| formula | space group | case | functional | remark | Eg at the highest stress reached with r2SCAN [eV] |
|---|---|---|---|---|---|
| C | Fd-3m | pure shear stress on the (111) plane in the [-1-12] direction | HSE06 on r2SCAN geometries | on a coarse k-mesh that may miss the band edges | 0.84 |